Calculated properties

HSE06 on r2SCAN+rVV10 geometries gives magnesium and hafnium co-doped Al<sub>0.67</sub>Sc<sub>0.33</sub>N, rocksalt phase, at 4.17% and 4.17% of the cation sites, respectively (relaxed lattice parameters and positions (zero stress), one Al<sub>28</sub>Sc<sub>16</sub>Hf<sub>2</sub>Mg<sub>2</sub>N<sub>48</sub> SQS, no configurational averaging) (remark: not checked against measurements) a valence band top measured from that of the wurtzite phase, using anion alignment of 1.01 eV and a CBM relative to wurtzite CBM (aligned at the anions) of -0.87 eV.
r2SCAN+rVV10 gives an F atom (bonded to C, and to Zr of the surface; F-C 1.44 Å, F-surface Zr 2.56 Å; one of 2 alike) of intact adsorbed hexafluorobutadiene on bare monoclinic ZrO2(-111) (coverage 0.75 per nm²) (remark: at best metastable, as a reacted form is lower) a z coordinate relative to the highest non-hydrogen atom of the slab without adsorbate of 1.3 angstrom.
transition-state theory on RPBE//r2SCAN+rVV10 gives the reaction AlCl3(g) → AlCl2* + Cl* (dissociative adsorption; AlCl2 goes to the Ge rest atom and Cl to the Ge adatom) at an adatom and the nearest rest atom (bare Ge and bare Ge) on clean Ge(111)-2×2 with adatoms (1.66 nm² cell) (remark: r2SCAN+rVV10 missed its lab check on barriers; the saddle may be that of another motion) a log10(rate/s⁻¹) per free site from the gas at 1 Torr, 500 °C of 0.7, a common logarithm of the rate constant in s⁻¹ for the adsorbed reactant to cross the barrier at 300 °C of 6.3, a common logarithm of the rate constant in s⁻¹ for the adsorbed reactant to cross the barrier at 400 °C of 7.2 and a common logarithm of the rate constant in s⁻¹ for the adsorbed reactant to cross the barrier at 500 °C of 7.9.
harmonic transition-state theory on rev-vdW-DF2 gives the reaction Al(CH3CH(CH2)CH3)2* + RuF5* → Al(CH3CH(CH2)CH3)2F* + RuF4* on Al-terminated RuAl(100) (remark: this method missed its lab check on barriers; a lower minimum lies just before the saddle; only an estimate, as no saddle converged) a log10 of the forward reaction rate per site in s⁻¹ at unit coverages and 200 °C of 10.7, a log10 of the forward reaction rate per site in s⁻¹ at unit coverages and 300 °C of 11.1 and a log10 of the forward reaction rate per site in s⁻¹ at unit coverages and 400 °C of 11.4.
HSE06 ΔSCF on r2SCAN geometries predicts that an O atom (of a hydroxyl; neighbours Ga at 1.82 Å (which has 4 O), Zn at 1.99 Å (4 O); H at 1.000 Å; 1.0 Å from the defect) at interstitial H (charge -1; as a hydroxyl; nearest metals Ga at 2.3 Å, Zn at 2.4 Å, In at 2.9 Å, Zn at 3.1 Å and In at 3.3 Å) in amorphous 2:1:2 indium-gallium-zinc oxide (remark: a learned potential made the glass; the structure isn't a minimum in HSE06; metals trap two of the electrons, and in HSE06 such forms are almost never as stable as charge +1; includes a lasting rearrangement of the glass; without the cell's charged background, about 0.2 eV higher per unit of positive charge) has an O 1s core-level binding energy shift relative to the O average in the defect-free film of 1.23 eV.
r2SCAN+rVV10 predicts that the band of the umbrella of CH3 bonded to O (2 modes per cell) at the reacting site after the step O-Hf(OMe)3* + H2S → O-Hf(OMe)2(SH)* + MeOH (earlier: Hf(OMe)4 monomer binds at O-H and loses OMe as MeOH) on (101)-oriented alpha-cristobalite SiO<sub>2</sub> with 4.9 Q3 Si-OH surface sites per nm² (1.6 nm² supercell) (remark: such values missed their lab check in r2SCAN+rVV10; the product may have lower forms) has an intensity-weighted mean harmonic frequency of 1472 cm-1 and a harmonic wavenumber after deuteration (H → D) of 1100 cm-1.
ωB97X-D3(BJ) gives the transition state of the gas-phase protolysis MoCl4 + H2O2 → Mo(OOH)Cl3 + HCl (triplet path) a magnitude of the imaginary vibrational frequency of 776 cm-1, a net Hirshfeld charge on the first reactant moiety of -0.12 e and a net unpaired spin population on the atoms from the first reactant of 1.96.
PBEsol on r2SCAN geometries predicts that Ca on Mo's site in MoN (Pnma) (rich limits set by the pure elements or spontaneous vacancies, ignoring other compounds) (remark: not checked against measurements; the perfect host can distort, which makes this less sure) has a solution energy of Ca under Mo-rich conditions, relative to bulk Ca of -0.06 eV and a solution energy of Ca under N-rich conditions, relative to bulk Ca of -1.13 eV.